Calculated properties

CH3CH2CH2CH2* dissociation to CH3CH2CH2CH* + H* over the Ru/Si-terminated CsCl-type RuSi(110) slab
functional: r2SCAN+rVV10//rev-vdW-DF2
remark: the same calculation in rev-vdW-DF2 missed its lab check
activation energy (Ea) relative to the adsorbed reactant state: 0.74 eV

reaction Al(hfac)* → Al* + hfac* on Ir(111), hfac: hexafluoroacetylacetonate
functional: rev-vdW-DF2
remark: this method missed its lab check
activation energy (Ea) relative to the adsorbed reactant state: 1.53 eV

HCOOH(ads) → HCOO(ads) + H(ads) on Mo(110) at an O precoverage of 10.7 nm⁻², surface cell area 1.12 nm²
functional: optB88-vdW//rev-vdW-DF2
remark: the same calculation in rev-vdW-DF2 missed its lab check on clean surfaces' barriers; the layer rearranges into a lower form than its reference; the layer has a lower arrangement that the search missed; counts from the reactant's rearranged layer; the top may be too high, as its layer is in a higher form than the reactant's
activation energy (Ea) relative to the adsorbed reactant state: 1.02 eV
reverse Ea relative to isolated adsorbed products: 2.09 eV

the reaction N2H4* → NH2NH* + H* on Ru(0001) precovered with 1.3 PhEt per nm², 1.59 nm² cell, PhEt: ethylbenzene
functional: rev-vdW-DF2
remark: this method missed its lab check on clean surfaces' barriers
activation energy (Ea) relative to the adsorbed reactant state: 0.85 eV
reverse Ea relative to isolated adsorbed products: 1.63 eV